bare monoclinic HfO2(-111), surface Hf atom (bonded to 6 O, and to N of the adsorbate; 1.4 Å below the adsorbate-free surface's top heavy atom; one of 2 alike) beside intact adsorbed benzotriazole, coverage 0.76 per nm² by r2SCAN on r2SCAN+rVV10 geometries (remark: at best metastable, as a reacted form is lower) => ground-state QTAIM charge of Hf 2.63 e, atoms-in-molecules (AIM) charge on Hf with the core vacancy present and its charge counted 2.77 e, range (max − min) of Hf 4f7/2 shifts over like atoms in the initial-state approximation 0.08 eV